* a-In-Ga-O (cation ratio In:Ga = 1:1), O atom (bonded to 3 Ga at 1.82 to 1.97 Å), defect-free, quenched sample 5: HSE06 on r2SCAN geometries (remark: such values missed their lab check; a learned potential made the glass) ¹⁷O NMR quadrupolar coupling parameter C_Q 4.82 MHz
* a-In–Ga–Zn–O with cation ratio In:Ga:Zn = 2:1:2, O atom (bonded to 3 In and 1 Zn; 3.00 Å from the defect) at interstitial H (charge -1; as H on metal; nearest metals Ga at 1.6 Å, Ga at 1.9 Å, Zn at 3.1 Å, In at 3.1 Å and Ga at 3.4 Å): LAK on r2SCAN geometries (remark: such values missed their lab check; a learned potential made the glass; usually not the lowest form at this charge; includes a lasting rearrangement of the glass; the sign means little, as η is near 1) ¹⁷O NMR quadrupolar coupling parameter C_Q 2.21 MHz
* amorphous In-Ga-Zn oxide (In:Ga:Zn = 4:1:1), O atom (bonded to 1 In, 1 Ga and 1 Zn; 3.04 Å from the defect) at an O vacancy (charge +2; the missing O was bonded to 2 In and 1 Ga; nearest metals In at 2.3 Å, Ga at 2.6 Å, In at 2.8 Å, Zn at 3.0 Å and In at 3.8 Å): HSE06 on r2SCAN geometries (remark: such values missed their lab check; a learned potential made the glass) ¹⁷O NMR quadrupolar coupling parameter C_Q 5.46 MHz
* a-In–Ga–Zn–O with cation ratio In:Ga:Zn = 1:2:1, O atom (of a hydroxyl; neighbours Ga at 1.88 Å (which has 4 O), In at 2.11 Å (4 O); H at 1.005 Å; 1.0 Å from the defect) at interstitial H (charge +1; as a hydroxyl; nearest metals Ga at 2.4 Å, Ga at 2.5 Å, In at 2.6 Å, Ga at 2.7 Å and In at 3.0 Å): LAK on r2SCAN geometries (remark: such values missed their lab check; a learned potential made the glass) ¹⁷O NMR quadrupolar coupling parameter C_Q 5.16 MHz, EFG tensor asymmetry 0.65
* a-In-Zn-O (cation ratio In:Zn = 5:1), O atom (bonded to 4 In at 2.11 to 2.35 Å), defect-free, quenched sample 3: HSE06 on r2SCAN geometries (remark: such values missed their lab check; a learned potential made the glass) ¹⁷O NMR quadrupolar coupling parameter C_Q 2.99 MHz
* a-In-Ga-O (cation ratio In:Ga = 2:1), O atom (neighbours Ga at 1.91 Å (which has 5 O), In at 2.00 Å (5 O), In at 2.11 Å (6 O); 2.51 Å from the defect) at interstitial H (charge -1; as H on metal; nearest metals In at 1.8 Å, In at 1.9 Å, In at 2.9 Å, In at 3.0 Å and Ga at 3.7 Å): HSE06 on r2SCAN geometries (remark: such values missed their lab check; a learned potential made the glass; usually not the lowest form at this charge; the sign means little, as η is near 1) ¹⁷O NMR quadrupolar coupling parameter C_Q 4.80 MHz, EFG tensor asymmetry 0.99
* a-In–Ga–Zn–O with cation ratio In:Ga:Zn = 2:1:3, O atom (bonded to 1 In and 3 Zn; to 2 In and 2 Zn without the defect; 3.72 Å from the defect) at an O vacancy (charge 0; the missing O was bonded to 3 In and 1 Zn; nearest metals In at 2.2 Å, In at 2.3 Å, Zn at 2.4 Å, Zn at 3.2 Å and Zn at 3.2 Å): HSE06 on r2SCAN geometries (remark: such values missed their lab check; a learned potential made the glass; it may ionize in a larger cell; includes a lasting rearrangement of the glass) ¹⁷O NMR quadrupolar coupling parameter C_Q -2.12 MHz
* amorphous form of Ga₂O₃, O atom (bonded to 3 Ga; 2.74 Å from the defect) at interstitial H (charge -1; as a hydroxyl; nearest metals Ga at 2.4 Å, Ga at 2.5 Å, Ga at 2.8 Å, Ga at 3.0 Å and Ga at 3.0 Å): r²SCAN (remark: such values missed their lab check; a learned potential made the glass; metals trap two of the electrons; includes a lasting rearrangement of the glass) ¹⁷O NMR quadrupolar coupling parameter C_Q 6.99 MHz, EFG tensor asymmetry 0.15
* a-In–Ga–Zn–O with cation ratio In:Ga:Zn = 5:1:6, O atom (bonded to 1 Ga and 2 Zn; 2.93 Å from the defect) at interstitial H (charge -1; as a hydroxyl; nearest metals In at 2.7 Å, Zn at 2.7 Å, Ga at 2.8 Å, Zn at 2.8 Å and Zn at 3.3 Å): r²SCAN (remark: such values missed their lab check; a learned potential made the glass; it may ionize in a larger cell; metals trap two of the electrons, and in HSE06 such forms are almost never as stable as charge +1) ¹⁷O NMR quadrupolar coupling parameter C_Q 5.22 MHz, EFG tensor asymmetry 0.78
* amorphous form of In₂O₃, O atom (bonded to 4 In at 2.10 to 2.27 Å), defect-free, quenched sample 5: HSE06 on r2SCAN geometries (remark: such values missed their lab check; a learned potential made the glass) ¹⁷O NMR quadrupolar coupling parameter C_Q 3.04 MHz
* a-In-Zn-O (cation ratio In:Zn = 1:2), O atom (bonded to 1 In and 3 Zn; 3.60 Å from the defect) at an O vacancy with one H 2.6 Å away (charge -1; as H on metal; the missing O was bonded to 2 In and 1 Zn; the metals nearest to the vacant site are Zn at 1.7 Å, In at 1.7 Å, In at 1.9 Å, In at 3.2 Å and Zn at 3.7 Å): r²SCAN (remark: such values missed their lab check; a learned potential made the glass; metals trap two of the electrons, and in HSE06 such forms are almost never as stable as charge +1) ¹⁷O NMR quadrupolar coupling parameter C_Q 2.33 MHz, EFG tensor asymmetry 0.38
* amorphous In-Zn oxide (In:Zn = 2:1), O atom (bonded to 3 In and 2 Zn; to 2 In and 2 Zn without the defect; 3.51 Å from the defect) at an O vacancy (charge +2; the missing O was bonded to 3 In and 1 Zn; nearest metals In at 2.3 Å, Zn at 2.4 Å, In at 2.7 Å, In at 2.8 Å and In at 3.0 Å): LAK on r2SCAN geometries (remark: such values missed their lab check; a learned potential made the glass; includes a lasting rearrangement of the glass; the sign means little, as η is near 1) ¹⁷O NMR quadrupolar coupling parameter C_Q 2.72 MHz